LDA gives orthorhombic Zr3CN2 in Immm ([001] axis strained uniaxially by +1%) a calculated band gap of 0.0 eV.

r2SCAN predicts that tetragonal Zr2ScKO6 in P4/mmm has a calculated band gap of 2.0 eV.

PBEsol predicts that hexagonal Cu5La in P6/mmm (lattice fixed to that of LaIr5) has a calculated band gap of 0.0 eV. As measured, unstrained Cu5La (Haucke compound, P6/mmm) has a band gap of 0 eV (a metal, no gap).

LDA predicts that a sheet of PtSSe (-1.5% biaxial strain in its plane) has a calculated band gap of 1.4 eV.

PW91 predicts that Li2NbBiO6 in R3 has a calculated band gap of 1.4 eV.

PBEsol predicts that tetragonal ordered Sc0.5In0.5N in P4/mmm ([100] axis strained uniaxially by -1.5%) has a calculated band gap of 0.5 eV.

r2SCAN gives tetragonal OsK2I5Br in I4mm a calculated band gap of 0.0 eV.

PBE predicts that tetragonal AlBN2 in P-4m2 has a calculated band gap of 3.1 eV.

r2SCAN predicts that YSc4InN6 in C2 has a calculated band gap of 1.1 eV.

PBE gives ZrTiSi2 in P21/m (-0.5% biaxial strain in the (010) plane) a calculated band gap of 0.0 eV.

HSE06 gives tetragonal ordered Si0.25Ge0.75 in P-4m2 (biaxially strained by +3.6% in the (001) plane, cell otherwise fixed) a calculated band gap of 0.5 eV.

revPBE gives tetragonal WGeSi in I4mm (biaxially strained by +1.5% in the (001) plane) a calculated band gap of 0.0 eV.

PBE+D3(BJ) gives rhombohedral SnTa4Se10 in R3m (biaxially strained by +2.4% in the (0001) plane, cell otherwise fixed) a calculated band gap of 0.0 eV.

optB88-vdW predicts that a two-dimensional (2D) nanosheet of InOCl (both in-plane lattice constants changed by -1.2%) has a calculated band gap of 2.5 eV.

PBE predicts that a two-dimensional (2D) nanosheet of ordered Sn0.5Ge0.5S2 (lattice fixed to that of SnGeSe4) has a calculated band gap of 1.0 eV.

PBEsol+D3 gives MgCu6Zn in P4/mmm (-0.8% biaxial strain in the (110) plane) a calculated band gap of 0.0 eV.